DFT results

r²SCAN+rVV10 run on Ag2BiTe3 in P21/m finished: calculated layer band gap = 0.00 eV
HSE06 run on CaEuBr4 in P2/m finished: calculated layer band gap = 3.53 eV